Relaxed structures from a DFT study of interstitial H near the interface of Al2SiO5 on GaN(0001)

They can include metastable forms and reference structures, such as a clean host or a free molecule. Learned potentials proposed many of the starting structures, and made any amorphous part.

A periodic cell (Al60Ga150H9N150O152Si30, net moment 1 μB), relaxed in HSE06:
551
Lattice="11.037 11.47 0 -11.92 11.47 0 0.5053 -0.5656 23.5528" pbc="T T T"
N 7.23 8.602 0.046
N -10.485 10.136 0.043
N -8.33 12.396 0.027
N 3.143 12.394 0.038
N 0.468 1.666 0.062
N 2.696 3.967 0.089
N -3.403 5.55 0.086
N -1.194 7.845 0.075
N -4.238 8.6 0.053
N 0.994 10.136 0.053
N -2.097 10.871 0.088
N 9.376 10.873 0.071
N 0.026 13.133 0.067
N 2.255 15.431 0.094
N -3.85 17.02 0.077
N -1.64 19.314 0.062
Ga 3.634 7.534 0.541
Ga -3.458 12.196 0.505
Ga 8.011 12.196 0.492
Ga -6.533 12.965 0.493
Ga 4.94 12.965 0.498
Ga -4.349 15.201 0.549
Ga 3.2 19.003 0.528
Ga -0.795 3.006 0.645
Ga 1.417 5.298 0.633
Ga -1.605 6.005 0.62
Ga -4.783 6.822 0.631
Ga -5.625 9.832 0.561
Ga 5.845 9.832 0.565
Ga -8.659 10.556 0.583
Ga 2.816 10.556 0.6
Ga 7.129 15.203 0.553
Ga -7.412 15.985 0.583
Ga 4.067 15.983 0.584
Ga 0.975 16.762 0.628
Ga -2.05 17.472 0.606
Ga -5.229 18.293 0.627
Ga 0.141 19.8 0.649
Ga 0.587 8.331 0.665
Ga -2.541 9.081 0.73
Ga -11.815 11.381 0.709
Ga -0.333 11.38 0.724
Ga -9.675 13.665 0.682
Ga 1.8 13.661 0.696
Ga -1.235 14.472 0.65
Ga -2.989 20.551 0.71
N -3.882 3.738 2.52
N -7.858 7.556 2.518
N 3.615 7.559 2.537
N -5.625 9.881 2.523
N 5.845 9.88 2.53
N -8.717 10.617 2.545
N -3.449 12.158 2.486
N 8.022 12.161 2.472
N -6.519 12.916 2.472
N 4.953 12.914 2.48
N -4.324 15.208 2.517
N -0.794 2.983 2.588
N 1.426 5.293 2.585
N -1.653 6.038 2.576
N -4.756 6.808 2.587
N 0.562 8.331 2.596
N -2.531 9.098 2.645
N 2.757 10.616 2.561
N -11.83 11.38 2.626
N -0.346 11.377 2.64
N -9.627 13.666 2.602
N 1.849 13.659 2.619
N -1.232 14.448 2.595
N -7.411 15.966 2.555
N 4.068 15.965 2.554
N 0.983 16.756 2.575
N -2.099 17.5 2.561
N -5.2 18.278 2.584
N 0.118 19.796 2.58
N -2.981 20.568 2.622
Ga 0.529 1.708 3.229
Ga -2.57 2.465 3.174
Ga 2.75 3.996 3.195
Ga -0.337 4.765 3.217
Ga -3.433 5.523 3.184
Ga -6.533 6.285 3.171
Ga 4.944 6.286 3.173
Ga 1.884 7.059 3.237
Ga -1.204 7.814 3.235
Ga -4.322 8.592 3.207
Ga 7.153 8.591 3.203
Ga -7.392 9.332 3.154
Ga 4.079 9.337 3.179
Ga -10.475 10.114 3.211
Ga 1.003 10.114 3.24
Ga -2.129 10.897 3.228
Ga 9.338 10.895 3.203
Ga -5.206 11.656 3.169
Ga 6.27 11.656 3.169
Ga -8.273 12.401 3.175
Ga 3.202 12.393 3.199
Ga -3.011 13.937 3.176
Ga -6.088 14.697 3.163
Ga 5.391 14.696 3.164
Ga 2.308 15.464 3.194
Ga -0.779 16.236 3.212
Ga -3.877 16.992 3.181
Ga 1.45 18.522 3.208
Ga -1.659 19.28 3.205
Ga 0.085 13.169 3.252
N -2.554 2.458 5.132
N -3.43 5.52 5.142
N -6.532 6.287 5.131
N 4.945 6.287 5.133
N -7.393 9.335 5.111
N 4.071 9.348 5.144
N 9.345 10.884 5.142
N -5.204 11.65 5.133
N 6.276 11.651 5.132
N -8.285 12.414 5.127
N -2.998 13.932 5.132
N -6.087 14.698 5.124
N 5.393 14.697 5.123
N -3.875 16.99 5.14
N 1.443 18.513 5.145
N -1.674 19.289 5.144
N 0.541 1.708 5.169
N 2.743 3.985 5.156
N -0.335 4.757 5.163
N 1.869 7.058 5.182
N -1.21 7.826 5.181
N -4.321 8.591 5.159
N 7.154 8.591 5.157
N -10.49 10.116 5.16
N 0.988 10.119 5.187
N -2.115 10.89 5.172
N 3.19 12.398 5.157
N 0.095 13.164 5.197
N 2.302 15.453 5.153
N -0.777 16.229 5.159
Ga -8.694 10.622 5.743
Ga 0.105 19.774 5.737
Ga 0.074 -0.075 5.756
Ga 2.311 2.203 5.808
Ga -0.79 2.974 5.789
Ga -3.88 3.732 5.765
Ga 4.508 4.507 5.772
Ga 1.432 5.267 5.796
Ga -1.661 6.034 5.777
Ga -4.77 6.796 5.763
Ga 6.707 6.797 5.766
Ga -7.836 7.566 5.789
Ga 3.643 7.564 5.796
Ga 0.556 8.339 5.827
Ga -2.553 9.098 5.793
Ga 8.924 9.097 5.788
Ga -5.651 9.862 5.788
Ga 5.828 9.864 5.787
Ga 2.755 10.616 5.819
Ga -0.348 11.378 5.829
Ga -3.44 12.159 5.791
Ga 8.039 12.156 5.795
Ga -6.532 12.924 5.779
Ga 4.95 12.922 5.779
Ga 1.869 13.675 5.809
Ga -1.235 14.446 5.785
Ga -4.325 15.204 5.766
Ga 4.069 15.977 5.768
Ga 0.993 16.737 5.79
Ga -2.107 17.504 5.774
N 0.054 -0.074 7.702
N -0.78 2.97 7.743
N -3.878 3.728 7.719
N 4.497 4.508 7.727
N 1.435 5.268 7.744
N -1.649 6.035 7.72
N -4.778 6.793 7.713
N 6.701 6.796 7.718
N -7.841 7.568 7.743
N 3.643 7.56 7.742
N -2.55 9.093 7.745
N 8.935 9.095 7.749
N -5.66 9.864 7.745
N 5.825 9.867 7.743
N -8.686 10.62 7.687
N -3.429 12.157 7.739
N 8.053 12.152 7.748
N -6.55 12.93 7.73
N 4.939 12.93 7.727
N -1.228 14.446 7.736
N -4.325 15.201 7.72
N 4.06 15.979 7.721
N 0.995 16.741 7.74
N -2.095 17.507 7.72
N 0.107 19.754 7.664
N 2.301 2.189 7.786
N 0.566 8.354 7.78
N 2.746 10.612 7.783
N -0.356 11.373 7.793
N 1.861 13.671 7.778
Ga -10.493 10.097 8.169
Ga -3.43 5.53 8.301
Ga -4.327 8.577 8.349
Ga -5.21 11.666 8.337
Ga 6.273 11.663 8.345
Ga -3.872 17.002 8.305
Ga 0.519 1.672 8.396
Ga -2.543 2.47 8.375
Ga 2.748 3.992 8.396
Ga -0.328 4.754 8.355
Ga -6.54 6.281 8.392
Ga 4.942 6.277 8.399
Ga 1.887 7.053 8.387
Ga -1.208 7.823 8.359
Ga 7.157 8.579 8.356
Ga -7.426 9.335 8.433
Ga 4.068 9.325 8.424
Ga -2.135 10.868 8.419
Ga 9.364 10.87 8.425
Ga -8.292 12.367 8.415
Ga 3.196 12.39 8.406
Ga 0.078 13.166 8.388
Ga -2.989 13.942 8.372
Ga -6.104 14.714 8.361
Ga 5.379 14.717 8.359
Ga 2.31 15.472 8.385
Ga -0.769 16.229 8.35
Ga 1.435 18.532 8.384
Ga -1.636 19.294 8.356
Ga 0.987 10.136 8.467
H -10.452 10.323 10.087
N -3.408 5.545 10.227
N -3.845 17.02 10.233
N -2.532 2.493 10.34
N -0.314 4.757 10.307
N 1.892 7.05 10.319
N -1.177 7.814 10.297
N -4.336 8.562 10.286
N 7.148 8.569 10.298
N -5.215 11.703 10.26
N 6.261 11.695 10.272
N -2.976 13.961 10.332
N -6.108 14.739 10.31
N 5.369 14.736 10.307
N -0.754 16.224 10.302
N 1.437 18.541 10.328
N -1.59 19.294 10.306
N 0.491 1.673 10.374
N 2.732 3.99 10.369
N 4.938 6.255 10.36
N -7.423 9.313 10.406
N 4.068 9.297 10.377
N -2.175 10.862 10.397
N 9.318 10.872 10.419
N -8.286 12.361 10.407
N 3.191 12.385 10.375
N 0.057 13.162 10.353
N 2.296 15.475 10.353
N 4.492 17.728 10.351
N 0.974 10.17 10.481
Ga -1.654 6.042 10.844
Ga -2.086 17.51 10.845
Ga 2.277 2.187 10.905
Ga -3.885 3.796 10.852
Ga -4.763 6.775 10.876
Ga 6.718 6.778 10.888
Ga 0.577 8.322 10.939
Ga -5.622 9.882 10.882
Ga 5.842 9.879 10.894
Ga -6.515 12.945 10.934
Ga 4.952 12.939 10.935
Ga 1.84 13.675 10.88
Ga -4.322 15.265 10.853
Ga -0.779 3.014 10.978
Ga 4.492 4.503 11.045
Ga 1.43 5.299 10.96
Ga -2.574 9.022 10.994
Ga 8.914 9.025 10.998
Ga -0.44 11.406 11.041
Ga -3.488 12.184 10.963
Ga 7.982 12.191 10.968
Ga -1.225 14.475 10.972
Ga 4.052 15.976 11.041
Ga 0.989 16.765 10.958
Ga -7.843 7.515 11.111
Ga 3.634 7.52 11.105
N -10.498 10.214 11.134
Ga 2.81 10.592 11.107
Ga 0.136 19.765 11.058
Ga 10.975 11.462 11.211
Ga -8.571 10.612 11.3
H -2.462 8.69 12.486
H -2.884 20.146 12.488
O 6.007 10.31 12.612
O -5.361 10.35 12.577
O -3.919 3.842 12.701
O -1.694 5.69 12.691
O -4.634 6.414 12.663
O 0.947 8.193 12.747
O 1.779 13.563 12.74
O -4.352 15.305 12.702
O -2.12 17.14 12.693
O -5.061 17.891 12.677
O 2.223 2.082 12.774
O -3.573 12.566 12.833
O 7.86 12.568 12.838
O -6.473 13.288 12.804
O 4.993 13.299 12.794
O -0.368 3.191 12.889
O 4.157 4.16 12.919
O 1.18 5.469 12.861
O 3.562 7.079 12.882
O 3.287 10.457 12.878
O -0.84 11.843 12.898
O -0.834 14.617 12.879
O 3.704 15.632 12.912
O 0.753 16.872 12.862
O 3.109 18.519 12.883
O 0.519 19.498 12.862
O -0.464 0.458 12.998
O -7.989 10.432 13.018
Al -4.812 13.738 13.416
Al 6.638 13.754 13.415
Al -0.35 4.864 13.489
Al -3.29 5.44 13.501
Al 0.165 13.245 13.51
Al -0.782 16.289 13.488
Al -3.719 16.907 13.499
Al 0.6 1.824 13.568
Al -8.06 13.704 13.624
Al 3.405 13.722 13.601
Al 2.164 6.651 13.793
Al 1.677 18.127 13.781
Al -2.419 11.663 13.887
Al 9 11.706 13.936
O -3.326 10.1 14.047
O 8.137 10.111 14.024
Si -5.016 10.082 14.089
Si 6.45 10.074 14.101
Si 0.553 8.816 14.181
Si 0.134 20.26 14.246
Al -5.135 7.048 14.26
Al 6.374 7.05 14.284
Si 4.289 4.765 14.446
O -10.085 10.163 14.428
O 1.327 10.204 14.443
Si 2.859 10.808 14.373
Si 3.819 16.246 14.439
O -0.98 8.851 14.494
Si -8.565 10.796 14.454
O -1.406 20.38 14.488
O -3.364 7.038 14.61
O 5.954 8.648 14.645
O -5.546 8.654 14.591
O 2.998 12.375 14.642
O -3.772 18.526 14.613
O -8.488 12.376 14.694
O 5.572 5.604 14.829
O 5.106 17.078 14.822
O -2.697 4.489 14.864
Al -2.643 8.627 14.859
Al 8.851 8.656 14.854
O -3.164 15.966 14.88
O 2.966 5.514 15.101
O 1.175 7.543 15.073
O -4.806 13.87 15.089
O 6.653 13.893 15.087
O -7.818 14.726 15.141
O 3.636 14.733 15.132
O 2.5 16.989 15.106
O 0.774 1.745 15.237
O -5.46 11.176 15.16
O 6.029 11.192 15.155
O 0.334 13.192 15.183
O 0.728 19.002 15.162
O -0.279 5.27 15.268
O -0.722 16.714 15.265
O -2.197 12.235 15.465
O 9.239 12.269 15.506
O 3.551 10.294 15.83
O -7.907 10.295 15.912
Si -1.707 4.777 16.03
Si -2.148 16.233 16.027
Al 0.117 6.771 16.429
O -2.859 9.207 16.436
O 8.644 9.26 16.425
Al -0.341 18.218 16.477
Al 1.082 0.84 16.609
Al 5.169 11.11 16.643
Al 0.632 12.304 16.568
Si -5.239 13.909 16.584
Si 6.222 13.921 16.584
Al -6.289 11.1 16.674
Al 3.181 13.884 16.744
O -6.603 12.992 16.847
O 4.859 13 16.837
Al -8.279 13.874 16.755
O -1.367 3.396 16.865
O -10.688 10.589 16.884
O 0.777 10.59 16.881
O -1.813 14.846 16.852
O 1.784 3.526 16.974
Al 2.795 5.053 16.97
O -1.785 6.129 16.955
Al -2.424 12.835 17.012
O 1.333 14.979 16.959
Al 2.336 16.518 16.966
O -2.205 17.587 16.962
Al 9.044 12.873 17.053
O -5.308 15.356 17.234
O 6.149 15.37 17.231
O -9.221 12.468 17.349
O 2.253 12.46 17.301
O 1.478 6.194 17.415
O -0.3 8.161 17.4
Al 2.662 10.648 17.381
Al -8.802 10.662 17.45
O -0.743 19.626 17.435
O -4.138 13.077 17.536
O 7.32 13.097 17.542
O 1.023 17.639 17.457
Al 0.245 3.259 17.697
O 3.9 6.608 17.697
Al -0.205 14.714 17.689
O 3.451 18.095 17.71
O 4.018 3.888 17.75
O -4.768 6.785 17.76
O 6.721 6.772 17.751
Si -3.324 9.697 17.843
Si 8.153 9.715 17.837
O -4.936 10.135 17.774
O 6.542 10.143 17.766
O 3.558 15.363 17.752
O -0.167 1.407 17.896
O -0.612 12.863 17.873
Si 0.409 9.433 17.972
Si -0.033 20.908 17.983
Al -3.044 6.739 18.234
O -9.442 9.069 18.222
O 2.039 9.064 18.189
O 4.218 10.807 18.201
O -2.542 11.185 18.23
Al -3.478 18.208 18.236
O -7.243 10.831 18.255
O 8.922 11.206 18.255
Si -6.159 6.903 18.541
Si 5.327 6.895 18.529
Al 2.424 7.332 18.451
Al 1.971 18.798 18.468
Al -6.355 15.551 18.603
Al 5.108 15.556 18.605
O -3.031 8.446 18.838
O 8.448 8.45 18.815
O -0.152 4.105 19.161
Al -6.018 10.064 19.236
Al 5.442 10.059 19.21
O -0.219 10.207 19.206
Al -1.162 11.625 19.249
O -0.598 15.562 19.15
O -0.664 21.694 19.207
O -2.636 5.311 19.269
O -6.505 8.31 19.295
O 4.969 8.304 19.265
Al 10.309 11.638 19.261
O -3.073 16.78 19.271
O -2.307 2.543 19.436
Al -4.375 13.199 19.399
Al 7.093 13.205 19.4
O -2.751 14.011 19.449
O 5.377 5.584 19.556
O -5.719 14.284 19.648
O 4.93 17.056 19.562
Si -1.707 4.088 19.654
O 5.753 14.295 19.65
Si -2.147 15.553 19.657
O -4.802 11.547 19.986
O 6.64 11.559 19.983
O 2.071 6.964 20.051
O 1.629 18.439 20.073
O -0.791 0.911 20.911
O -1.23 12.373 20.902
O -6.113 10.023 21.092
O 5.343 10.015 21.074
O 1.424 2.569 21.317
O -1.348 3.814 21.283
O 2.323 4.728 21.315
O -2.082 7.293 21.316
O 8.026 9.846 21.346
O -10.18 11.095 21.312
O 1.304 11.096 21.319
O -4.251 13.458 21.348
O 7.23 13.463 21.341
O 0.981 14.038 21.32
O -1.787 15.278 21.284
O 1.884 16.196 21.321
O -2.532 18.784 21.305
O -5.12 7.491 21.358
O 6.343 7.493 21.353
O 2.921 9.037 21.379
O -8.543 9.053 21.375
O -3.43 9.842 21.363
O -7.309 14.094 21.42
O 4.17 14.096 21.424
Al -2.038 2.148 21.542
Al -5.809 5.874 21.518
Al 5.657 5.874 21.515
O 0.307 6.035 21.488
Si 2.403 6.358 21.5
O 4.041 6.679 21.512
Al -6.865 8.437 21.532
Al 4.601 8.434 21.543
O 0.23 8.651 21.469
Si -4.709 10.793 21.491
Si 6.743 10.793 21.479
Al -2.478 13.613 21.538
Si -5.678 14.409 21.517
Si 5.801 14.412 21.517
O -5.231 15.953 21.506
O 6.258 15.952 21.508
O -0.166 17.49 21.474
Si 1.982 17.823 21.509
O 3.613 18.151 21.516
O -0.203 20.112 21.457
Al 0.467 4.234 21.581
Al 0.023 15.701 21.585
Al -3.543 8.126 21.708
Al 7.92 8.133 21.701
Al 0.835 0.994 21.762
Al 3.052 3.213 21.798
Si -9.957 9.59 21.822
Si 1.518 9.591 21.832
Al 0.392 12.462 21.765
Al 2.61 14.677 21.803
Si -0.599 7.317 21.875
Si -1.047 18.784 21.859
H -2.939 4.998 22.62
H -1.59 10.226 22.624
H 9.883 10.232 22.607
H -7.874 11.834 22.561
H 3.595 11.829 22.573
H -3.391 16.466 22.612
N -4.734 11.128 23.258
N 6.731 11.127 23.251
N -2.014 1.934 23.433
N 2.313 6.523 23.379
N -2.452 13.401 23.434
N -5.605 14.162 23.419
N 5.875 14.159 23.42
N 1.872 17.991 23.372
N 0.212 4.172 23.519
N -6.002 5.712 23.535
N 5.47 5.716 23.537
N -6.844 8.739 23.497
N 4.626 8.739 23.504
N -0.23 15.638 23.519
